DFT results

| compound | space group | case | theory | volume [A^3/atom] |
|---|---|---|---|---|
| hexagonal HfZrN2 | P-6m2 | - | PET-MAD-S 1.6 (machine-learned potential) | 11.8 |
| orthorhombic WHfO4 | Cmmm | -1.2% biaxial strain in the (001) plane | PBE | 12.1 |
| tetragonal GaAlSb2 | P-4m2 | -2% biaxial strain in the (001) plane | PBE | 29.5 |
| hexagonal K5AgS3 | P-62m | -1.5% biaxial strain in the (0001) plane | PBEsol | 31.1 |